Calculated properties

1. Ge6NbTa2 (#21): SCAN (remark: doubtful: it includes the strain energy of another functional's geometry) alloy formation enthalpy from the P6222 parent compounds TaGe2 and NbGe2 -1.014 meV per atom